{"compound": "HCOOH adsorbed on the Ru(10-15) surface precovered with 5.9 × 10^14 C2H5/cm²", "system": "1.35 nm² cell", "method": "r2SCAN+rVV10//rev-vdW-DF2", "remark": "the same calculation in rev-vdW-DF2 missed its lab check on clean surfaces; the layer rearranges into a higher form than its reference, and a lower one may exist; the layer has a lower arrangement that the search missed; the search may have missed a lower arrangement of the layer", "adsorption energy E_ads (negative = bound) [eV]": -0.68}
{"compound": "a-In-Ga-O (cation ratio In:Ga = 1:1)", "system": "In atom (with a share of the trapped electrons; neighbours O at 2.07, 2.14, 2.15 and 2.61 Å; nearest metal Ga at 2.65 Å; 1.69 Å from the defect) at an O vacancy with one H 3.2 Å away (charge -1; as H on metal; the missing O was bonded to 1 In and 2 Ga; the metals nearest to the vacant site are In at 1.7 Å, Ga at 1.7 Å, Ga at 2.2 Å, Ga at 2.6 Å and Ga at 3.5 Å)", "method": "r2SCAN ΔSCF", "remark": "not checked against measurements; a learned potential made the glass; metals trap two of the electrons, and in HSE06 such forms are almost never as stable as charge +1; includes a lasting rearrangement of the glass; without the cell's charged background, about 0.2 eV higher per unit of positive charge", "indium 3d core-level binding energy minus its mean value in the film without defects [eV]": -0.31}